Simulation summary

| Crystal | Space group | Functional | Result |
|---|---|---|---|
| Ba3Al2Ge2 | No. 71 | r²SCAN, for the best-conducting or the mean polarisation | E_pl of the lowest plasmon mode (best-conducting or average polarization) 0.63 eV |
| Tm4IrHg3 | No. 123 | DFT (r2SCAN) | ΔE_f -0.70 eV/atom |
| GaSbO4 (gallium antimonate) | No. 31 | hybrid DFT (HSE06) | mean atomic volume 12.3 Å³ per atom |
| hexagonal rhenium diboride | - | DFT (r2SCAN) | minimum plasma energy over polarizations 4.59 eV; −ε_1/ε_2 at 633 nm 0.00 |
| PbBi2Ta2O9 | Fmm2 | DFT (r2SCAN) | mass per unit volume 9.51 g/cm³; formation energy with respect to competing phases 10 meV per atom; E_coh 5.75 eV/atom |
| TcOs2 | No. 194 | time-dependent r²SCAN | main peak position of the TDDFT energy-loss function 30.3 eV |
| MgPtO3 | No. 161 | DFT (r2SCAN) | ε_s 11.4 |
| NaBC | P63/mmc | GW (G0W0@r²SCAN) | calculated band gap E_g 1.97 eV |